{"formula": "HfZrPb", "sg": "P4/nmm", "xc": "MACE-MPA-0 (machine-learned potential)", "average volume per atom [A^3/atom]": 23.9}
{"formula": "tetragonal KBiW2O8", "sg": "I-4, tetragonal", "case": "lattice parameters set to AgBiW2O8 values", "xc": "r2SCAN meta-GGA", "remark": "without LO-TO splitting", "maximum zone-center phonon frequency (no LO-TO splitting) [cm^-1]": 937}
{"formula": "rhombohedral In6BAs7", "sg": "R3m, rhombohedral", "xc": "GGA-PBEsol", "average volume per atom [A^3/atom]": 26.2}
{"formula": "Ba2CuO3", "sg": "Immm", "case": "-1% uniaxial strain along [001]", "xc": "r2SCAN meta-GGA", "lowest Γ-point phonon frequency excluding acoustic modes (imaginary reported as negative) [cm^-1]": 89.30}